First-principles data

We ran LDA on r²SCAN+rVV10 geometries on a shorted capacitor of polar (Pca21) Hf0.5Zr0.5O2 (001) between Mo(110) electrodes (8 cation planes thick, ordered alloy, bcc Mo strained to fit the film, abrupt single-domain model, polarization counted from cubic fluorite, with V in place of all the outermost cations and 1/2 O added for each outermost cation at its top interface, polarized away from the top interface) (remark: the same calculation in HSE06 missed its lab check; sensitive to spin) and found that its electron barrier (interface that the polarization points away from) is 1.89 eV, its electron barrier (interface that the polarization points toward) is 1.16 eV, its hole barrier (interface that the polarization points away from) is 2.11 eV and its hole barrier (interface that the polarization points toward) is 2.84 eV.
We ran PBEsol on r²SCAN+rVV10 geometries on a ferroelectric o-phase (Pca21) ZrO2 (001) layer between two grounded W (110) contacts (8 cation planes thick, bcc W strained to fit the film, abrupt single-domain model, polarization counted from cubic fluorite, with 1/2 H added for each outermost cation at its top interface, polarized away from the top interface) (remark: the same calculation in HSE06 missed its lab check) and found that its electron barrier (interface that the polarization points away from) is 1.30 eV, its electron barrier (interface that the polarization points toward) is 1.64 eV, its hole barrier (interface that the polarization points away from) is 2.55 eV and its hole barrier (interface that the polarization points toward) is 2.21 eV.
When a wurtzite-phase AlN(0001) layer between two platinum (111) contacts held at the same potential (8 cation planes thick, fcc Pt strained to fit the film, single domain, with 1/3 O added for each outermost cation at its top interface, polarized toward the top interface) is calculated with LDA on r²SCAN+rVV10 geometries (remark: the same calculation in HSE06 missed its lab check; an electrode reconstructed; an interface reacted), the electron barrier (interface that the polarization points away from) is 3.06 eV, the electron barrier (interface that the polarization points toward) is 1.83 eV, the hole barrier (interface that the polarization points away from) is 1.22 eV and the hole barrier (interface that the polarization points toward) is 2.45 eV.
When a short-circuited asymmetric capacitor of tetragonal BaTiO3 (001) (P4mm) on SrRuO3(001) with SrO termination, topped by Au(001) (film 17 cation planes thick, TiO2-terminated, cubic perovskite SrRuO3 and fcc Au both strained to fit the film, abrupt interfaces and a single domain, polarized downward) is calculated with RPBE on r²SCAN+rVV10 geometries (remark: the same calculation in HSE06 missed its lab check; sensitive to the k-mesh; a band edge is near the Fermi level in r2SCAN+rVV10, so carriers may spill into the film), the electron barrier (interface that the polarization points away from) is 0.11 eV, the electron barrier (interface that the polarization points toward) is 0.04 eV, the hole barrier (interface that the polarization points away from) is 1.80 eV and the hole barrier (interface that the polarization points toward) is 1.87 eV.
We ran HSE06 band edges on the r²SCAN+rVV10 line-up on a shorted capacitor of polar (Pca21) Hf0.5Zr0.5O2 (111) between Ir(111) electrodes (6 cation planes thick, ordered alloy, fcc Ir strained to fit the film, abrupt single-domain model, polarization counted from cubic fluorite, with 1 O added for each outermost cation at its top interface, polarized away from the top interface) (remark: this method missed its lab check) and found that its electron barrier (interface that the polarization points away from) is 3.72 eV, its electron barrier (interface that the polarization points toward) is 2.77 eV, its hole barrier (interface that the polarization points away from) is 1.95 eV and its hole barrier (interface that the polarization points toward) is 2.90 eV.
We ran TASK on r²SCAN+rVV10 geometries on an MFM capacitor at V = 0 (film: Pca21 Hf0.5Zr0.5O2 (001), both electrodes: IrO2 (100) with O termination) (8 cation planes thick, ordered alloy, rutile IrO2 strained to fit the film, abrupt single-domain model, polarization counted from cubic fluorite, with 1/2 N added for each outermost cation at its top interface, polarized away from the top interface) (remark: the same calculation in HSE06 missed its lab check; an electrode reconstructed) and found that its electron barrier (interface that the polarization points away from) is 3.51 eV, its electron barrier (interface that the polarization points toward) is 2.05 eV, its hole barrier (interface that the polarization points away from) is 1.79 eV and its hole barrier (interface that the polarization points toward) is 3.25 eV.
We ran PBEsol with a finer k-mesh on r²SCAN+rVV10 geometries on a shorted capacitor of wurtzite ZnO (0001) between W-ended WN(0001) electrodes (8 cation planes thick, NiAs-type WN strained to fit the film, single domain) (remark: the same calculation in HSE06 missed its lab check; an interface reacted; carriers spilled into the film in r2SCAN+rVV10, so barriers and fields reflect a pinned band edge, not the interface) and found that its electron barrier (interface that the polarization points away from) is -0.08 eV, its electron barrier (interface that the polarization points toward) is -1.41 eV, its hole barrier (interface that the polarization points away from) is 0.79 eV and its hole barrier (interface that the polarization points toward) is 2.13 eV.
When FE PbZr0.5Ti0.5O3 (tetragonal, P4mm, (001) orientation) between the Rh-terminated faces of two RhAl(001) electrodes shorted together (16 cation planes thick, ending in (Zr,Ti)O2 below and PbO above, ordered alloy, CsCl-type RhAl strained to fit the film, abrupt single-domain model, polarized toward the top interface) is calculated with PBEsol on r²SCAN+rVV10 geometries (remark: the same calculation in HSE06 missed its lab check; the electrode is strained by up to 5.2%), the electron barrier (interface that the polarization points away from) is 1.28 eV, the electron barrier (interface that the polarization points toward) is 0.85 eV, the hole barrier (interface that the polarization points away from) is 1.12 eV and the hole barrier (interface that the polarization points toward) is 1.55 eV.
We ran LDA on r²SCAN+rVV10 geometries on a CoSi2/Hf0.5Zr0.5O2/CoSi2 capacitor (polar Pca2_1 (001) film, (110) electrodes, short-circuited) (8 cation layers thick, ordered alloy, fluorite-type CoSi2 strained to match the film, abrupt interfaces, single domain, polarization referenced to cubic fluorite) (remark: the same calculation in HSE06 missed its lab check) and found that its electron barrier (interface that the polarization points toward) is 1.65 eV.
We ran r²SCAN+rVV10 on an MFM capacitor at V = 0 (film: Pca21 Hf0.5Zr0.5O2 (001), both electrodes: TiN (111) with Ti termination) (8 cation planes thick, ordered alloy, rock-salt TiN strained to fit the film, abrupt single-domain model, polarization counted from cubic fluorite, with V in place of all the outermost cations and 1/2 O added for each outermost cation at its top interface, polarized away from the top interface) (remark: the same calculation in HSE06 missed its lab check; some inner layers became distorted; sensitive to spin) and found that its electron barrier (interface that the polarization points away from) is 2.20 eV, its electron barrier (interface that the polarization points toward) is 0.56 eV, its hole barrier (interface that the polarization points away from) is 2.42 eV and its hole barrier (interface that the polarization points toward) is 4.05 eV.
When a short-circuited Pd(001)/PbZr0.5Ti0.5O3(001)/Pd(001) capacitor with a tetragonal P4mm film (16 cation planes thick, ending in (Zr,Ti)O2 below and PbO above, ordered alloy, fcc Pd strained to fit the film, single domain, polarized toward the top interface) is calculated with LDA on r²SCAN+rVV10 geometries (remark: the same calculation in HSE06 missed its lab check; sensitive to the k-mesh; sensitive to spin), the electron barrier (interface that the polarization points away from) is 1.49 eV, the electron barrier (interface that the polarization points toward) is 1.73 eV, the hole barrier (interface that the polarization points away from) is 0.85 eV and the hole barrier (interface that the polarization points toward) is 0.61 eV.
We ran r²SCAN+rVV10 on a shorted capacitor of wurtzite Ga0.67Sc0.33N (0001) between C-ended TiC(111) electrodes (8 cation planes thick, ordered alloy with zigzag chains of the rarer cation, rock-salt TiC strained to fit the film, single domain) (remark: the same calculation in HSE06 missed its lab check; the electrode is strained by up to 6.3%; an electrode reconstructed; an interface reacted) and found that its electron barrier (interface that the polarization points away from) is 1.45 eV, its electron barrier (interface that the polarization points toward) is 1.63 eV, its hole barrier (interface that the polarization points away from) is 2.04 eV and its hole barrier (interface that the polarization points toward) is 1.86 eV.
When an MFM capacitor at V = 0 (film: Pca21 ZrO2 (001), both electrodes: TiN (111) with Ti termination) (8 cation planes thick, rock-salt TiN strained to fit the film, abrupt single-domain model, polarization counted from cubic fluorite, with 1/2 H added for each outermost cation at its top interface, polarized toward the top interface) is calculated with LDA on r²SCAN+rVV10 geometries (remark: the same calculation in HSE06 missed its lab check), the electron barrier (interface that the polarization points away from) is 0.75 eV, the electron barrier (interface that the polarization points toward) is 0.50 eV, the hole barrier (interface that the polarization points away from) is 3.06 eV and the hole barrier (interface that the polarization points toward) is 3.32 eV.
When a shorted capacitor of polar (Pca21) HfO2 (001) between W(110) electrodes (10 cation planes thick, bcc W strained to fit the film, abrupt single-domain model, polarization counted from cubic fluorite) is calculated with LDA on r²SCAN+rVV10 geometries (remark: the same calculation in HSE06 missed its lab check), the electron barrier (interface that the polarization points away from) is 1.52 eV, the electron barrier (interface that the polarization points toward) is 1.96 eV, the hole barrier (interface that the polarization points away from) is 2.79 eV and the hole barrier (interface that the polarization points toward) is 2.35 eV.
When a wurtzite ZnO(0001) capacitor with shorted RuAl(110) electrodes (8-cation-plane slab, RuAl in the CsCl structure epitaxially strained to the slab, atomically abrupt contacts, no domain walls) is calculated with r²SCAN+rVV10 (remark: the same calculation in HSE06 missed its lab check; the electrode is strained by up to 6.2%; an electrode reconstructed; carriers spilled into the film in r2SCAN+rVV10, so barriers and fields reflect a pinned band edge, not the interface), the electron barrier (interface that the polarization points away from) is -1.02 eV, the electron barrier (interface that the polarization points toward) is 0.21 eV, the hole barrier (interface that the polarization points away from) is 2.20 eV and the hole barrier (interface that the polarization points toward) is 0.97 eV.
We ran HSE06 band edges on the r²SCAN+rVV10 line-up on an MFM capacitor at V = 0 (film: Pca21 Hf0.5Zr0.5O2 (001), both electrodes: HfN (111) with Hf termination) (tFE = 8 cation layers, ordered cations, B1-HfN strained to the FE lattice, abrupt monodomain model, P vs. cubic fluorite) (remark: this method missed its lab check; the electrode is strained by up to 5.3%; the film became distorted at an interface) and found that its electron barrier (interface that the polarization points toward) is 0.83 eV.
When an MFM capacitor at V = 0 (film: Pca21 ZrO2 (001), both electrodes: ZrN (111) with Zr termination) (8 cation layers, rock-salt ZrN strained to match the film, abrupt interfaces, single domain, polarization referenced to cubic fluorite) is calculated with spin-polarized r²SCAN+rVV10 on geometries relaxed without spin (remark: the same calculation in HSE06 missed its lab check; the electrode is strained by up to 6.2%; a band edge is near the Fermi level in r2SCAN+rVV10, so carriers may spill into the film; electrons in the film probably pin an interface's barrier), the electron barrier (interface that the polarization points away from) is 0.77 eV and the electron barrier (interface that the polarization points toward) is 0.18 eV.
When a wurtzite-phase Al0.67Sc0.33N(0001) layer between two gold (001) contacts held at the same potential (tFE = 8 cation layers, ordered alloy (minority-cation zigzag chains), Au (fcc) strained to the FE, abrupt interfaces, single domain) is calculated with r²SCAN+rVV10 (remark: the same calculation in HSE06 missed its lab check), the electron barrier (interface that the polarization points away from) is 2.02 eV, the electron barrier (interface that the polarization points toward) is 1.41 eV, the hole barrier (interface that the polarization points away from) is 1.07 eV and the hole barrier (interface that the polarization points toward) is 1.68 eV.
When (0001)-oriented WZ GaN between two shorted SrNbO3(001) electrodes terminated by SrO planes (monodomain film of 8 cation layers, SrNbO3 in the cubic perovskite structure strained to match it, abrupt interfaces) is calculated with spin-polarized r²SCAN+rVV10 on geometries relaxed without spin (remark: the same calculation in HSE06 missed its lab check; an electrode reconstructed; carriers spilled into the film in r2SCAN+rVV10, so barriers and fields reflect a pinned band edge, not the interface; in GaN, electron barriers came out too high and hole barriers too low), the electron barrier (interface that the polarization points away from) is 2.23 eV, the electron barrier (interface that the polarization points toward) is -0.54 eV, the hole barrier (interface that the polarization points away from) is 0.08 eV and the hole barrier (interface that the polarization points toward) is 2.85 eV.
When the Ti(0001)/w-ZnO(0001)/Ti(0001) junction in short circuit (8 cation monolayers, hcp Ti strained to match the film in-plane, single-domain) is calculated with PBEsol with a finer k-mesh on r²SCAN+rVV10 geometries (remark: the same calculation in HSE06 missed its lab check; an electrode reconstructed; an interface reacted; carriers spilled into the film in r2SCAN+rVV10, so barriers and fields reflect a pinned band edge, not the interface), the electron barrier (interface that the polarization points away from) is -0.85 eV, the electron barrier (interface that the polarization points toward) is -0.43 eV, the hole barrier (interface that the polarization points away from) is 1.56 eV and the hole barrier (interface that the polarization points toward) is 1.13 eV.
We ran PBEsol with a finer k-mesh on r²SCAN+rVV10 geometries on a wurtzite-phase Al0.67Sc0.33N(0001) layer between two tungsten (110) contacts held at the same potential (monodomain layer 10 cation planes thick, lower-fraction cation ordered into zigzag chains, abrupt junctions, bcc W strained to be commensurate with the layer) (remark: the same calculation in HSE06 missed its lab check) and found that its electron barrier (interface that the polarization points away from) is 0.75 eV, its electron barrier (interface that the polarization points toward) is 1.21 eV, its hole barrier (interface that the polarization points away from) is 2.10 eV and its hole barrier (interface that the polarization points toward) is 1.64 eV.
We ran spin-polarized r²SCAN+rVV10 on geometries relaxed without spin on a RuAl/Hf0.5Zr0.5O2/RuAl capacitor (polar Pca2_1 (001) film, (110) electrodes, short-circuited) (8 cation planes, ordered alloy, strained CsCl-type RuAl (film lattice), abrupt monodomain, P vs cubic fluorite, +1/2 H per outermost cation at the top interface, P toward the top interface) (remark: the same calculation in HSE06 missed its lab check) and found that its electron barrier (interface that the polarization points away from) is 1.64 eV, its electron barrier (interface that the polarization points toward) is 1.90 eV, its hole barrier (interface that the polarization points away from) is 2.97 eV and its hole barrier (interface that the polarization points toward) is 2.71 eV.
We ran HSE06 band edges on the r²SCAN+rVV10 line-up on a short-circuited TiN(111)/Al0.67Sc0.33N(0001)/TiN(111) capacitor with a wurtzite film and Ti-terminated electrodes (8 cation planes thick, ordered alloy with zigzag chains of the rarer cation, rock-salt TiN strained to fit the film, abrupt single-domain model, with 1/3 H added for each outermost cation at its top interface, polarized toward the top interface) (remark: this method missed its lab check; the electrode is strained by up to 5.6%) and found that its electron barrier (interface that the polarization points away from) is 1.05 eV, its electron barrier (interface that the polarization points toward) is 1.80 eV, its hole barrier (interface that the polarization points away from) is 3.24 eV and its hole barrier (interface that the polarization points toward) is 2.48 eV.
When a shorted capacitor of tetragonal (P4mm) PbZr0.5Ti0.5O3 (001) between Pt(001) electrodes (16 cation planes thick, ending in (Zr,Ti)O2 below and PbO above, ordered alloy, fcc Pt strained to fit the film, abrupt single-domain model, polarized toward the top interface) is calculated with PBEsol with a finer k-mesh on r²SCAN+rVV10 geometries (remark: the same calculation in HSE06 missed its lab check), the electron barrier (interface that the polarization points away from) is 1.27 eV, the electron barrier (interface that the polarization points toward) is 1.03 eV, the hole barrier (interface that the polarization points away from) is 1.12 eV and the hole barrier (interface that the polarization points toward) is 1.37 eV.